Simulation summary

| formula | space group | theory | remark | B/G | longitudinal elastic wave velocity (v_l) [km s⁻¹] | v_t [km s⁻¹] | average elastic wave velocity v_m [km s⁻¹] | Debye temperature T_D [K] | theoretical minimum κ_L [W m⁻¹ K⁻¹] |
|---|---|---|---|---|---|---|---|---|---|
| Fe4NbZr | No. 216 | r²SCAN | metallic, and in good metals electrons carry most of the heat | 1.72 | 5.82 | 3.33 | 3.70 | 454 | 1.2 |
| C21H30AuF6Sb | No. 146 | r2SCAN+rVV10 | - | 3.94 | 2.86 | 1.24 | 1.41 | 204 | 0.71 |
| Au4Ca3Mg4 | No. 71 | r²SCAN | metallic, and in good metals electrons carry most of the heat | 2.69 | 3.59 | 1.79 | 2.01 | 210 | 0.49 |
| Na3AlAs2 | Ibam | r²SCAN | - | 1.67 | 4.02 | 2.32 | 2.57 | 265 | 0.58 |